Calculated properties

We ran DFT (r2SCAN) on Sc2Pt2Ge3 [Cmcm] and found that its Sc 3d PDOS at EF (states/eV/Sc atom) is 0.54, its Pt 5d PDOS at EF (states/eV/Pt atom) is 0.23, its Ge 4s PDOS at EF (states/eV/Ge atom) is 0.016 and its Ge 4p PDOS at EF (states/eV/Ge atom) is 0.18.

When NbTcP [Pnma, no. 62] is calculated with DFT (r2SCAN), the Nb 4d PDOS at EF (states/eV/Nb atom) is 0.83, the Tc 4d PDOS at EF (states/eV/Tc atom) is 0.98 and the P 3p PDOS at EF (states/eV/P atom) is 0.077.

When Hf2TcRu [Fm-3m, no. 225] is calculated with DFT (r2SCAN), the Hf 5d PDOS at EF (states/eV/Hf atom) is 0.27, the Tc 4d PDOS at EF (states/eV/Tc atom) is 0.68 and the Ru 4d PDOS at EF (states/eV/Ru atom) is 0.51.

When Ca2SnSbO6 [P21/m] is calculated with DFT (r2SCAN), the Ca 3d PDOS at EF (states/eV/Ca atom) is 0.011, the Sn 5s PDOS at EF (states/eV/Sn atom) is 0.030, the Sn 5p PDOS at EF (states/eV/Sn atom) is 0.025, the Sb 5s PDOS at EF (states/eV/Sb atom) is 0.32, the Sb 5p PDOS at EF (states/eV/Sb atom) is 0.031 and the O 2p PDOS at EF (states/eV/O atom) is 0.069.